First-principles data

Calculations on the CoMnBaP2 (100) surface [I-4m2] (film thickness 3.8 Å) with HSE06 (remark: doubtful) yield a work function φ of 3.8 eV.
With r2SCAN-L, we obtain for the (10-11) surface of Sc4Ir2Pt [R-3m] (11.5 Å film) a work function φ of 3.0 eV.
Calculations on a film with its surfaces parallel to the (10-10) planes of Sn2Al3RhSc3 (ca. 12 Å thick, in the ordered crystal's own setting, outermost Sc sites occupied by Lu) with PBEsol yield a work function φ of 3.5 eV.
Calculations on the (001) surface of Co2PtNi8 [C2/m] (10.7 Å film) with BEEF-vdW yield a work function φ of 4.5 eV.
Calculations on the Ga2PtY2 (010) surface [C2/m] (film thickness 4.3 Å) with PBEsol yield a work function φ of 3.6 eV.
Calculations on the TlK (11-20) surface [P63/mmc] (film thickness 10.7 Å) with LDA yield a work function φ of 2.7 eV.
With PBEsol, we obtain for the AuPd2Zr2 (001) surface [Cmcm] (film thickness 9.7 Å) a work function φ of 4.1 eV.
Calculations on the RhSrBaGe (11-20) surface [R3m] (film thickness 6.5 Å) with r2SCAN yield a work function φ of 2.5 eV.
Calculations on the Al2In3Ti3 (10-10) surface [P-62m] (film thickness 6.4 Å) with PBEsol yield a work function φ of 3.9 eV.
Calculations on a film with its surfaces parallel to the (110) planes of Pt2YMg (around 7 Å in thickness) with PBEsol yield a work function φ of 3.9 eV.
Calculations on a film with its surfaces parallel to the (100) planes of TiY8 (~10 Å slab cut parallel to {110} of the cubic parent structure, with Sc occupying the outermost Y sites) with HSE06 yield a work function φ of 3.4 eV.
Calculations on the Cu2ScY (110) surface [P4/mmm] (film thickness 9.4 Å) with r2SCAN+SOC yield a work function φ of 3.3 eV.